[r2SCAN ΔSCF on r2SCAN+rVV10 geometries] surface-hydroxylated anatase TiO2(001) (4.7 OH_t/nm²), surface Ti atom (bonded to 4 O, and to O of the adsorbate; 1.5 Å below the adsorbate-free surface's top heavy atom) beside the adsorbed product of the step OH* + MeOH → OMe* + H2O, adsorbed at an areal density of 0.78/nm² (remark: the real surface's full reconstruction is left out; the product may have lower forms; less sure for a transition metal in a compound): Ti 2p3/2 core-level shift with respect to the substrate line = -0.31 eV, Ti 2p3/2 core-level shift excluding final-state screening, relative to the same line of the substrate = -0.59 eV, Ti 2p3/2 final-state shift vs. the substrate line = 0.28 eV
[RPBE ΔSCF on r2SCAN+rVV10 geometries] clean C54-TiSi2(001) slab, surface Ti atom (bonded to 7 Si, and to O of the adsorbate; level with the adsorbate-free surface's top heavy atom; one of 2 alike) beside intact adsorbed Mo(CO)6, adsorbed at an areal density of 0.64/nm² (remark: its lab check passed, but had no case like this; the thin slab distorts; the surface is metastable, as it has a lower form; at best metastable, as a reacted form is lower): Ti 2p3/2 core-level shift with respect to the substrate line = 0.62 eV